Calculated properties

r2SCAN+rVV10 run on B₂₇-TiB(101)/tantalum nitride (10-11) [P-6m2] interface finished: work per unit area to separate the interface into two free surfaces = 6.23 J/m², minimum interfacial distance = 2.02 Å, work function difference (TiB minus TaN) = -0.26 eV
r2SCAN+rVV10 run on cubic cobalt disilicide (110)/cubic nickel monoaluminide (110) interface finished: work per unit area to separate the interface into two free surfaces = 3.09 J/m², minimum interfacial distance = 2.22 Å, work function difference (CoSi₂ minus NiAl) = 0.07 eV
r2SCAN+rVV10 run on cubic lanthanum monosulfide (100)/silicon carbide (110) [F-43m] interface finished: minimum interfacial distance = 2.47 Å, interfacial dipole = -3.16 eV
r2SCAN+rVV10 run on cubic calcium oxide (100)/cubic zinc sulfide (100) interface finished: work per unit area to separate the interface into two free surfaces = 0.91 J/m², minimum interfacial distance = 1.96 Å, interfacial dipole = -2.23 eV
dielectric-dependent PBE0 run on amorphous Al0.9Ga0.1O1.5 on 4H-SiC (remark: a learned potential made the glass) finished: computed energy gap of the insulator = 6.799 eV
r2SCAN+rVV10 with HSE06 band edges run on rhombohedral indium monoselenide (0001)/tetragonal barium triselenide (101) heterostructure finished: band offset VBM(InSe) − VBM(BaSe₃) = -0.33 eV, band offset CBM(InSe) − CBM(BaSe₃) = -1.06 eV
r2SCAN+rVV10 run on trigonal Co₂AlSi₂(01-11)/C15 ZrW₂(100) interface finished: work per unit area to separate the interface into two free surfaces = 4.67 J/m², minimum interfacial distance = 2.39 Å, work function difference (Co₂AlSi₂ minus ZrW₂) = 0.51 eV
r2SCAN+rVV10 with HSE06 band edges run on sodium(110) on a lanthanum scandate (001) substrate finished: Φ_Bn = 1.54 eV
r2SCAN+rVV10 run on Pnma PtSi(101) on P63/mmc Ti2GaN(10-10) finished: work per unit area to separate the interface into two free surfaces = 2.07 J/m², minimum interfacial distance = 2.55 Å, work function difference (PtSi minus Ti₂GaN) = 1.08 eV
r2SCAN with HSE06 band edges run on a-HfO₂ covered by Ni₃Hf (remark: a learned potential made the glass; doubtful) finished: Φ_Bp = 3.935 eV
r2SCAN+rVV10 run on hexagonal carbon(0001)/monoclinic hafnium oxide (10-1) interface finished: minimum interfacial distance = 2.72 Å, interfacial dipole = -0.54 eV
r2SCAN meta-GGA run on a-Al₂O₃ covered by Ti₃Fe (remark: a learned potential made the glass) finished: Φ_m of the separated electrode = 3.528 eV, unrelaxed interfacial separation energy per unit area = 3.614 J/m²
r2SCAN+rVV10 with HSE06 band edges run on rhombohedral CaPdF₆(01-12)/hexagonal tungsten disulfide (0001) heterostructure finished: band offset VBM(CaPdF₆) − VBM(WS₂) = -3.79 eV, band offset CBM(CaPdF₆) − CBM(WS₂) = -0.86 eV
r2SCAN+rVV10 run on I-43d Bi4Ge3O12(100) on P21/c TaON(100) finished: work per unit area to separate the interface into two free surfaces = 1.54 J/m², minimum interfacial distance = 1.92 Å, interfacial dipole = -0.90 eV
r2SCAN+rVV10 with HSE06 band edges run on rhombohedral Sr₃P₂O₈(0001)/orthorhombic BaPdS₂(110) heterostructure finished: band offset VBM(Sr₃P₂O₈) − VBM(BaPdS₂) = -2.54 eV, band offset CBM(Sr₃P₂O₈) − CBM(BaPdS₂) = 3.79 eV
r2SCAN+rVV10 run on antiperovskite Sr₃BiN(110)/orthorhombic antimony trisulfide (101) interface finished: work per unit area to separate the interface into two free surfaces = 0.68 J/m², minimum interfacial distance = 2.96 Å, interfacial dipole = -2.39 eV